We ran r2SCAN+D3(BJ)+SOC on a sheet of ZrPt2S6 (space group C2/m) (2 layers) (remark: doubtful: the cells may differ in a second way, such as a distortion that only some of them made, so their differences needn't come from the stated change) and found that its EA is 4.91 eV. When a Bi-on-Si substitution (Bi$_{Si}$) in V$_{6}$SiC$_{3}$ (space group #11) (1 in 4) is calculated with LDA, the DOS within ~0.4 eV of E$_{F}$ is 0.690 states/eV per atom. We ran rev-vdW-DF2 on LaRh$_{2}$P$_{2}$ (space group #129) and found that its DOS within ~0.4 eV of E$_{F}$ is 0.523 states/eV per atom. When SrNiAgGe (space group #129) is calculated with vdW-DF3-opt2, the calculated E$_{g}$ is 0.00 eV. When SrGeF(11$\bar{2}$0) surface (space group #166) (8.1 Å film) is calculated with PET-MAD-S 1.6 (machine-learned potential), the surface energy σ is 0.69 J/m². When Si substituting for Sn in PbSnO3 (space group R-3c) (1 in 6) is calculated with r2SCAN, the lattice parameter along the a axis is 5.691 angstrom, the c-axis lattice parameter is 13.84 angstrom, the average distance from the impurity site to the 6 nearest atoms is 1.843 angstrom and the change in average atomic volume is -4.143 %. We ran r2SCAN on Ti$_{2}$AgAl$_{3}$(010) surface (space group #65) (18.6 Å film) and found that its DOS within ~0.2 eV of E$_{F}$ is 0.586 states/eV per atom. We ran r2SCAN+SOC on Y$_{4}$AuAl$_{3}$(110) surface (space group #123) (5.0 Å film) and found that its workfunction is 3.14 eV. We ran vdW-DF3-opt2 on neutral Pd on the Au site (PdAu) (8-fold site) in SrPdAu$_{4}$ (space group #187) (36-atom cell, from the pure elements) (remark: doubtful: it includes the strain energy of another functional's geometry) and found that its ΔE$_{f}$ is -0.14 eV. We ran r2SCAN on LaVO3 (space group R-3c) (remark: not the ground state) and found that its DOS within ~0.4 eV of E$_{F}$ is 0.454 states/eV per atom, its spin polarization near E$_{F}$ is 100 % and its largest atomic spin magnetic moment is 1.593 Bohr magnetons. As measured, LaVO3 (distorted perovskite) has an ordered moment of 1.3 μB (for V, 4.2 K, neutron diffraction). When Fe$_{2}$Pt$_{2}$Pd$_{5}$(010) surface (space group #12) (3.8 Å film) is calculated with HISS (remark: doubtful: the cells may be in different spin or electronic states, so their differences needn't come from the stated change), the workfunction is 4.75 eV. When a neutral N vacancy (VN) (site 5 of 5) in Ga$_{4}$Al$_{3}$N$_{5}$P$_{2}$ (space group #8) (28-atom cell, from the pure elements) is calculated with PBEsol, the ΔE$_{f}$ is 3.05 eV. We ran HISS on Mg$_{2}$CdHgTe$_{4}$(11$\bar{2}$0) surface (space group #156) (6.9 Å film) and found that its EA is 3.33 eV. We ran r2SCAN on FeAl3Si2 (space group I4cm) and found that its lattice parameter along the a axis is 6.021 angstrom and its c-axis lattice parameter is 9.460 angstrom. We ran CHGNet 0.3.0 (machine-learned potential) on PdCuO$_{2}$ (space group #166) and found that its cell volume per atom is 11.6 A^3/atom. When ScAgZrSe4 (space group Imma) is calculated with HSE06, the calculated largest gap near E$_{F}$ is 0.969 eV and the calculated E$_{gap}$ (HOMO-LUMO) is 0.969 eV.